The reaction Ge2H6 → GeH2(GeH3)* + H* (opening one of the surface's Si-Si bonds) on Si(100)-(2×1), with one H on each dimer atom (1.18 nm² cell) was studied in r2SCAN+rVV10 (remark: not checked against measurements), where its reaction energy with the products still adsorbed, referenced to the separated reactants equals -0.49 eV.